DFT-r2SCAN gives CaMg4GeAs2 (P-3m1) a net magnetization of 0.00 μB per atom.

r2SCAN+U predicts that monoclinic Na$_2$NiAlO$_4$ (C2/m, #12) has a formation energy per atom of -2.10 eV per atom.

an independent-particle absorption spectrum (r2SCAN, shifted to HSE06's gap) gives trigonal Li$_2$ThN$_2$ (P-3m1, #164) (gap: HSE06, wavelength: 589, thickness: 500) an Abbe's number of 15.0.

r2SCAN+rVV10 predicts that HgTi2N2Cl4 (P21/c) has a formation energy with respect to competing phases of 37 meV/atom.

r2SCAN+U predicts that rhombohedral LiBe$_2$FeO$_4$ (R-3m, #166) has a rigidity modulus of 108 GPa and a Young's modulus E of 266 GPa.

DFT-HSE06 predicts that CsNa2Zn3As3 (P63/mcm) has a computed smallest direct gap of 0.94 eV.

DFT-HSE06 predicts that trigonal RbY$_2$AsS$_2$ (P-3m1, #164) has a computed smallest direct gap of 2.35 eV.

r2SCAN+D3 with independent particles and HSE06's gap gives LuSb3F12 (Cm) (gap: HSE06, wavelength: 589, thickness: 500) an ε$_∞$ (IPA) of 2.80.